DFT results

r2SCAN+SOC predicts that KZn4P3 in R-3m (remark: The undoped crystal's own electrons and holes change the coefficient by 10 μV/K or more up to 10¹⁸ per cm³ at 600 K and up to 10¹⁹ at 900 K, and the second set's often at heavier doping and lower temperature too. Those values, of which some even have their sign reversed, hang on the gap, and on giving electrons and holes the same relaxation time. r2SCAN usually makes a gap too narrow. HSE06 gives these bands a gap of 1.17 eV) has an intrinsic Seebeck coefficient along the a axis at 600 K of -237 μV/K, an intrinsic Seebeck coefficient along the a axis at 900 K of -185 μV/K, an undoped thermopower at 600 K with ∇T along c of -248 μV/K and an undoped thermopower at 900 K with ∇T along c of -251 μV/K. HSE06+SOC gives conduction electrons in Y6TeO12 in R-3 a thermoelectric power (TEP) at room temperature with doping of 1e+18 per cubic centimetre of -464 μV/K, a thermoelectric power (TEP) at room temperature with doping of 1e+19 per cubic centimetre of -270 μV/K, a thermoelectric power (TEP) at room temperature with doping of 1e+20 per cubic centimetre of -106 μV/K and a thermoelectric power (TEP) at room temperature with doping of 1e+21 per cubic centimetre of -28 μV/K. r2SCAN+SOC predicts that conduction electrons in As2S5 in C2/c has a thermoelectric power (TEP) at room temperature with doping of 1e+18 per cubic centimetre of -665 μV/K, a thermoelectric power (TEP) at room temperature with doping of 1e+19 per cubic centimetre of -466 μV/K, a thermoelectric power (TEP) at room temperature with doping of 1e+20 per cubic centimetre of -268 μV/K and a thermoelectric power (TEP) at room temperature with doping of 1e+21 per cubic centimetre of -71 μV/K. HSE06+SOC gives holes in the valence band of B1 CsBr a thermoelectric power (TEP) at room temperature with doping of 1e+18 per cubic centimetre of 755 μV/K, a thermoelectric power (TEP) at room temperature with doping of 1e+19 per cubic centimetre of 556 μV/K, a thermoelectric power (TEP) at room temperature with doping of 1e+20 per cubic centimetre of 358 μV/K and a thermoelectric power (TEP) at room temperature with doping of 1e+21 per cubic centimetre of 165 μV/K. HSE06+SOC predicts that conduction electrons in Ba2Sr3CaMg2Si4O16 in Pm has a highest power factor normalised by the relaxation time at room temperature of 2.7 ×10¹⁰ W/(m K² s), a highest power factor normalised by the relaxation time at 600 K of 8.3 ×10¹⁰ W/(m K² s) and a highest power factor normalised by the relaxation time at 900 K of 16 ×10¹⁰ W/(m K² s). DFT-r2SCAN gives YCrO4F in C2/m an average on-site force constant of Y of 220 N/m, an average on-site force constant of Cr of 1024 N/m, an average on-site force constant of O of 275 N/m and an average on-site force constant of F of 105 N/m. DFT-r2SCAN predicts that BiScO3 in P21/c has an upper limit of the phonon spectrum of 644 cm-1, a highest LO phonon frequency at Γ of 635 cm-1, a mean phonon frequency of 307 cm-1, a TD derived from the average phonon frequency of 589 K, a largest phonon band gap of 0 cm-1 and a zero-point energy correction of 57.1 meV/atom. DFT-r2SCAN gives CaPt3O6 in Cmmm an rms displacement u_rms of O along [100] at T = 298 K of 0.065 Å, a root-mean-square displacement of oxygen atoms along b at 298 K of 0.066 Å and an rms displacement of O along c at 298 K of 0.072 Å.